formula & space group & system & theory & remark & result \\
\hline
a free-standing (001) film of 4 cation layers cut from brookite (Pbca) TiO2 & - & indexed on a 9.2 × 5.4 × 5.1 Å cell, bare & LDA on r²SCAN+rVV10 geometries & not checked against measurements & specific surface energy (mean of both faces) 1.33 J m⁻²; size of the vacuum-level shift from one face to the other 0.00 eV \\
In(NMe2)3 adsorbed on hydroxylated α-Al2O3(0001), with 15.3 bridging OH per nm² & - & coverage 0.73 per nm², intact & r²SCAN+rVV10 & not checked against measurements; counts from the monomer, though the vapour can be largely dimers & ΔE$_{ads}$ (negative means binding) -2.33 eV \\
bare Ru(0001) & - & reaction C4H10N* + H2O → BuNH2 + OH* at a full inhibitor layer of butylamine (bound by BuNH2 → C4H10N* + ½ H2; 2.5 per nm²), 1.57 nm² cell & optB88-vdW//r²SCAN+rVV10 & r2SCAN+rVV10 missed its lab check on layers' densities and losses; a higher saddle may lie on the way & transition-state energy relative to the adsorbed state 0.93 eV; ΔE‡ relative to the separated reactants 0.28 eV \\
the aqueous reaction HF + Hf(OH)3(NH2) → NH3 + HfF(OH)3 & - & undissociated molecules at 1 mol/L in pure water, no explicit solvent & PBE0-D3(BJ)/SMD//B3LYP-D4 & checked against only a few measurements; the continuum hydrates HF too weakly & Δ$_{r}$G(25 °C) -128.2 kJ/mol \\
zinc-blende Si$_{0.5}$Ge$_{0.5}$ & - & point defect V$_{Ge}$, an ordered alloy, charge -3, spin 1/2, about C2v symmetry, nucleus: Si with 4 Ge at 2.41 to 2.46 Å, 4.39 Å from the atom with the most spin, mean of 2 alike & DD-PBE0 on HSE06 geometries & a lower, rearranged state exists; the state is in doubt; the isotropic part lacks core polarization & isotropic hyperfine constant a(²⁹Si) -35.8 MHz; anisotropic ²⁹Si hyperfine constant b (A∥ = a + 2b) -4.86 MHz \\
threefold-coordinated Si atom bonded to one Ge, one O and one Si near the interface of SiO$_{2}$ with Si$_{0.5}$Ge$_{0.5}$(001) pseudomorphically strained to Si & - & 0.7 Å into the Si0.5Ge0.5 from interface 2, total charge +1, reaction: among the atoms of Si-H + H on an anion, a step that breaks O-H and forms H-H & r²SCAN + harmonic transition-state theory & one path at one site in one model; a more direct path may be much lower; only H's modes are counted; no tunnelling; the same calculation in HSE06 missed its lab check & hydrogen-to-deuterium isotope effect on the forward reaction rate at 125 °C 2.4; hydrogen-to-deuterium isotope effect on the forward reaction rate at 400 °C 1.8 \\
gas-phase dissociation InMe(NMe3) → In(NMe3) + CH3 & - & - & B2GP-PLYP-D3(BJ)//ωB97X-D3(BJ) & not checked against measurements & dissociation energy at 0 K 2.23 eV \\
amorphous indium gallium zinc oxide with an atomic ratio of In:Ga:Zn = 3:1:2 & - & O atom (bonded to 3 In and 1 Zn; 3.01 Å from the defect) at an O vacancy holding two H (charge +2; as one H on metal and a hydroxyl; the missing O was bonded to 2 In and 1 Ga; nearest metals In at 2.1 Å, In at 2.4 Å, Ga at 2.4 Å, Ga at 3.2 Å and Zn at 3.5 Å) & LAK on r²SCAN geometries & such values missed their lab check; a learned potential made the glass & oxygen-17 quadrupolar coupling C_Q -2.41 MHz \\
gas-phase reaction HN(CH3)2 + Si(OCH3)(OSiH3)3 → Si(OH)(OSiH3)3 + N(CH3)3 & - & second reactant: a molecular model of a methoxy group; surface modeled: silica & PBE0-D3(BJ)//ωB97X-D3(BJ) & not checked against measurements & enthalpy of activation at 298 K (singlet pathway, from separated reactants) 246.2 kJ/mol \\
Al(CH$_{3}$)$_{2}$F* → Al(CH$_{3}$)F* + CH$_{3}$* on Rh(111) & - & - & r²SCAN+rVV10//rev-vdW-DF2 & the same calculation in rev-vdW-DF2 missed its lab check; the slab's lower magnetic state isn't used & reaction barrier measured from the adsorbed reactant 0.03 eV; transition-state level on the energy profile, with the gas-phase reactant as zero -2.39 eV \\
V$_{2}$N & P$\bar{3}$1m & vacancy-assisted Al migration, replacing vanadium, with a vanadium-site vacancy as its partner & RPBE on r²SCAN geometries & not checked against measurements; activation energies built on it missed their lab check & E$_{m}$ in the (001) plane 2.51 eV; upper bound on the 3D migration barrier 2.67 eV; maximum saddle-point energy of the dopant-moving jumps, with the lowest dopant–vacancy pair as zero 1.19 eV \\
the reaction iPr-dad* → 2 CH3CH(CH3)NCH* on Ni/Si-terminated NiSi(111) & - & iPr-dad: 1,4-diisopropyl-1,4-diazabutadiene & optB88-vdW//rev-vdW-DF2 & the same calculation in rev-vdW-DF2 missed its lab check; the surface itself rearranges; the barrier may be too low, as DFT didn't follow the whole path & reaction barrier measured from the adsorbed reactant 0.60 eV \\
gaseous NF2Cl & - & name: chlorodifluoroamine & binary-encounter-Bethe (BEB) theory on Hartree-Fock orbitals with an ωB97M-V threshold & not checked against measurements & Maxwellian electron-impact ionization rate coefficient at T$_{e}$ = 2 eV 4.1e-17 m³/s; Maxwellian electron-impact ionization rate coefficient at T$_{e}$ = 3 eV 4.8e-16 m³/s; Maxwellian electron-impact ionization rate coefficient at T$_{e}$ = 5 eV 4.3e-15 m³/s; Maxwellian electron-impact ionization rate coefficient at T$_{e}$ = 10 eV 3e-14 m³/s \\
Hf & P63/mmc & Hf migration by the vacancy mechanism, self-diffusion & optB86b-vdW on r²SCAN geometries & not checked against measurements & migration energy for three-dimensional diffusion 0.93 eV \\
a-InGaZnO$_{4}$ functionalized with OH at 6.9 groups/nm² & - & F atom (bonded to Zn and Ga of the surface) of reacted NF3 (split into FNO (with O from the slab, with no bond to the surface), F (on Ga and Zn) and F (on Ga)), 0.86 nm⁻² coverage & PBEsol ΔSCF on r²SCAN+rVV10 geometries & its lab check passed, but had no case like this; one small patch, and a learned potential made the glass; the surface is metastable, as it has a lower form; other products may be lower & F 1s binding energy (referenced to the vacuum level of the adsorbate-free surface, calibrated to one measured line) 689.80 eV \\
polar orthorhombic HfO$_{2}$ & Pca2$_{1}$ & point defect V$_{O}$, O site with 4 Hf ligands, mean bond length 2.18 Å, net spin moment 0 μB when the charge is +2 and 1 μB when it is +1, metastable geometry at charge +1 & HSE06 & such barriers missed their lab check, and real ones can be far lower & Marcus barrier for electron capture in charge state +2 0.14 eV; classical activation energy for hole capture at charge +1, from the CC diagram 1.47 eV; Marcus barrier for valence-band hole capture by the +1 charge state 0.93 eV \\